[SevenNet-0 (machine-learned potential)] Al4PBi2Sb [P3m1]: incompressibility = 47 GPa
[Stillinger-Weber (force field)] Zn2HgS2Se [P3m1]: incompressibility = 77 GPa